Computed values

hafnium diantimonide (HfSb2) (#140), (101)-oriented surface, thickness t = 11.3 Å; r2SCAN+SOC; electron work function: 4.39 eV